Simulation summary

When α-cesium lead trichloride is calculated with SevenNet-0 (machine-learned potential), the heat of formation is -1.61 eV per atom.
When BST50 (BaSrTi₂O₆) in Amm2 is calculated with GGA-PBEsol, the heat of formation is -3.25 eV per atom.
We ran GGA-PBEsol on TiW3CN3 in P3m1 and found that its heat of formation is -0.59 eV per atom.
When C₃Si₂Sn₅ in Cm is calculated with PET-MAD-S 1.6 (machine-learned potential) (remark: doubtful: it relaxed to a cell whose proportions differ from the given one's by over 8%), the heat of formation is 0.75 eV per atom.